DFT results

TlPmGeS4 (space group P21/m) by r2SCAN+rVV10 (remark: 4f levels left out) → E_above_hull 0.0 meV/atom, ρ 5.20 g cm⁻³, formation energy with SOC -1.167 eV atom⁻¹
La3Mg3Pd2In (space group P-62m) by DFT-r2SCAN → In 5s electron count per atom (filled states) 1.4, In 5s-band center vs. E_F (occupied states) -5.93 eV, In 5p electron count per atom (filled states) 3.2, In 5p-band center vs. E_F (occupied states) -1.96 eV